Calculated properties

1. Zr2Ge (space group P4/nmm): r²SCAN intrinsic resistivity at 300 K 40.8 uOhm cm